formula, space group, system, functional, remark, result, experiment
Ag3AlZn3(0001) slab, P6_3/m, thickness t = 11.1 Å, DFT-HSE06, -, theoretical band gap 0.00 eV, -
KRhTe2(10-10) slab, P-3m1, thickness t = 17.7 Å, DFT-r2SCAN, -, mean distance to the nearest neighbour 2.837 Å; distance between the film's outermost nuclei 15.99 Å; shortest distance between two atoms 2.544 Å, -
Al4Cu2Ni, I4/mmm, -, OFR2, -, density of states within about 0.4 eV of the Fermi level 0.248 states/eV per atom, -
Al2O3, C2/c, -, DFT-r2SCAN, -, theoretical band gap 5.43 eV, Al2O3 (phase not stated): band gap 8.7 eV
CdHg4Se4Te, I-4m2, -, r2SCAN+D4, doubtful: it includes the strain energy of another functional's geometry, formation energy -0.31 eV per atom, -
AlInSi2Sr3(010) slab, Imm2, thickness t = 9.5 Å, HSE12, -, density of states within about 0.2 eV of the Fermi level 0.311 states/eV per atom, -
La2Ni4AlP3, P-4m2, -, DFT (LDA), -, density of states within about 0.4 eV of the Fermi level 0.562 states/eV per atom, -
C4NZr5, C2/m, "neutral Zr-site vacancy (V_Zr) (site 1 of 3), vs. pure elements, 30 atoms/cell", r2SCAN+SOC, -, formation energy 9.50 eV, -
ClScSe, Pmmn, -, HSE06+D3, -, theoretical band gap 2.37 eV, -
B2CrO6Zn, R-3, "neutral Cr-site vacancy (V_Cr), vs. pure elements, 40 atoms/cell", DFT-HSE06, doubtful: it includes the strain energy of another functional's geometry, formation energy 13.37 eV, -
NOSc2, R-3m, "W-for-Sc substitution (W_Sc), 1 in every 26 substituted", r2SCAN+SOC, -, substitution energy 4.77 eV, -
V2W, Fd-3m, -, DFT-PBEsol, -, density of states within about 0.4 eV of the Fermi level 0.672 states/eV per atom, -